Computed values

When the 24 Zn atoms in a-In–Ga–Zn–O with cation ratio In:Ga:Zn = 5:1:3 (defect-free, quenched sample 1) is calculated with r²SCAN with semicore states (remark: such values missed their lab check; a learned potential made the glass), the mean size of the quadrupole coupling C_Q of ⁶⁷Zn (over all) is 21.9 MHz, the mean size of the quadrupole coupling C_Q of ⁶⁷Zn (over the 17 bonded to 4 O) is 21.4 MHz and the mean size of the quadrupole coupling C_Q of ⁶⁷Zn (over the 5 bonded to 5 O) is 19.7 MHz.

We ran r²SCAN with semicore states on a-In–Ga–Zn–O with cation ratio In:Ga:Zn = 10:1:1 (defect-free) (remark: such values missed their lab check; a learned potential made the glass) and found that its mean size of the quadrupole coupling C_Q of ⁶⁷Zn (highest of 4 quenched samples) is 26.8 MHz, its scatter (1σ) of the mean size of the quadrupole coupling C_Q of ⁶⁷Zn (over 4 quenched samples) is 4.8 MHz, its mean size of the quadrupole coupling C_Q of ⁷¹Ga (mean over 4 quenched samples) is 14.9 MHz, its mean size of the quadrupole coupling C_Q of ⁷¹Ga (lowest of 4 quenched samples) is 12.9 MHz, its mean size of the quadrupole coupling C_Q of ⁷¹Ga (highest of 4 quenched samples) is 18.3 MHz and its scatter (1σ) of the mean size of the quadrupole coupling C_Q of ⁷¹Ga (over 4 quenched samples) is 2.3 MHz.

We ran LAK on r²SCAN geometries on the 42 Zn atoms in amorphous In-Ga-Zn oxide (In:Ga:Zn = 1:3:6) (defect-free, quenched sample 4) (remark: such values missed their lab check; a learned potential made the glass) and found that its mean size of the quadrupole coupling C_Q of ⁶⁷Zn (over all) is 23.2 MHz, its mean size of the quadrupole coupling C_Q of ⁶⁷Zn (over the 33 bonded to 4 O) is 23.2 MHz and its mean size of the quadrupole coupling C_Q of ⁶⁷Zn (over the 7 bonded to 5 O) is 19.3 MHz.

We ran HSE06 on r²SCAN geometries on the 24 Zn atoms in low-density a-InGaZnO4 model with ρ = 5.53 g·cm⁻³ (defect-free, quenched sample 7) (remark: such values missed their lab check; a learned potential made the glass) and found that its mean size of the quadrupole coupling C_Q of ⁶⁷Zn (over all) is 22.9 MHz, its mean size of the quadrupole coupling C_Q of ⁶⁷Zn (over the 21 bonded to 4 O) is 22.9 MHz and its mean size of the quadrupole coupling C_Q of ⁶⁷Zn (over the 3 bonded to 5 O) is 22.6 MHz.

When the 48 Zn atoms in a-In–Ga–Zn–O with cation ratio In:Ga:Zn = 1:1:4 (defect-free, quenched sample 2) is calculated with LAK on r²SCAN geometries (remark: such values missed their lab check; a learned potential made the glass), the mean size of the quadrupole coupling C_Q of ⁶⁷Zn (over all) is 20.8 MHz, the mean size of the quadrupole coupling C_Q of ⁶⁷Zn (over the 42 bonded to 4 O) is 21.5 MHz and the mean size of the quadrupole coupling C_Q of ⁶⁷Zn (over the 6 bonded to 5 O) is 16.3 MHz.

When the 14 Zn atoms in a-In–Ga–Zn–O with cation ratio In:Ga:Zn = 3:1:1 (defect-free, quenched sample 1) is calculated with r²SCAN (remark: such values missed their lab check; a learned potential made the glass), the mean size of the quadrupole coupling C_Q of ⁶⁷Zn (over all) is 22.6 MHz, the mean size of the quadrupole coupling C_Q of ⁶⁷Zn (over the 10 bonded to 4 O) is 20.4 MHz and the mean size of the quadrupole coupling C_Q of ⁶⁷Zn (over the 3 bonded to 5 O) is 22.3 MHz.

We ran LAK on r²SCAN geometries on the 12 Zn atoms in a-In–Ga–Zn–O with cation ratio In:Ga:Zn = 4:1:1 (defect-free, quenched sample 3) (remark: such values missed their lab check; a learned potential made the glass) and found that its mean size of the quadrupole coupling C_Q of ⁶⁷Zn (over all) is 22.1 MHz, its mean size of the quadrupole coupling C_Q of ⁶⁷Zn (over the 9 bonded to 4 O) is 21.0 MHz and its mean size of the quadrupole coupling C_Q of ⁶⁷Zn (over the 3 bonded to 5 O) is 25.4 MHz.

We ran r²SCAN with semicore states on the 36 Zn atoms in a-In-Zn-O (cation ratio In:Zn = 1:1) (defect-free, quenched sample 3) (remark: such values missed their lab check; a learned potential made the glass) and found that its mean size of the quadrupole coupling C_Q of ⁶⁷Zn (over all) is 19.6 MHz, its mean size of the quadrupole coupling C_Q of ⁶⁷Zn (over the 26 bonded to 4 O) is 21.0 MHz and its mean size of the quadrupole coupling C_Q of ⁶⁷Zn (over the 10 bonded to 5 O) is 15.9 MHz.

We ran HSE06 on r²SCAN geometries on the 36 Zn atoms in a-In–Ga–Zn–O with cation ratio In:Ga:Zn = 1:1:2 (defect-free, quenched sample 3) (remark: such values missed their lab check; a learned potential made the glass) and found that its mean size of the quadrupole coupling C_Q of ⁶⁷Zn (over all) is 20.7 MHz, its mean size of the quadrupole coupling C_Q of ⁶⁷Zn (over the 28 bonded to 4 O) is 21.1 MHz and its mean size of the quadrupole coupling C_Q of ⁶⁷Zn (over the 7 bonded to 5 O) is 20.7 MHz.

We ran HSE06 on r²SCAN geometries on the 14 Zn atoms in amorphous In-Ga-Zn oxide (In:Ga:Zn = 2:2:1) (defect-free, quenched sample 7) (remark: such values missed their lab check; a learned potential made the glass) and found that its mean size of the quadrupole coupling C_Q of ⁶⁷Zn (over all) is 21.1 MHz and its mean size of the quadrupole coupling C_Q of ⁶⁷Zn (over the 11 bonded to 4 O) is 19.0 MHz.

When the 48 Zn atoms in a-Ga-Zn-O (cation ratio Ga:Zn = 1:2) (defect-free, quenched sample 1) is calculated with r²SCAN (remark: such values missed their lab check; a learned potential made the glass), the mean size of the quadrupole coupling C_Q of ⁶⁷Zn (over all) is 21.5 MHz, the mean size of the quadrupole coupling C_Q of ⁶⁷Zn (over the 41 bonded to 4 O) is 21.0 MHz and the mean size of the quadrupole coupling C_Q of ⁶⁷Zn (over the 6 bonded to 5 O) is 19.5 MHz.

We ran LAK on r²SCAN geometries on the 18 Zn atoms in a-In–Ga–Zn–O with cation ratio In:Ga:Zn = 1:2:1 (defect-free, quenched sample 4) (remark: such values missed their lab check; a learned potential made the glass) and found that its mean size of the quadrupole coupling C_Q of ⁶⁷Zn (over all) is 24.6 MHz and its mean size of the quadrupole coupling C_Q of ⁶⁷Zn (over the 17 bonded to 4 O) is 24.7 MHz.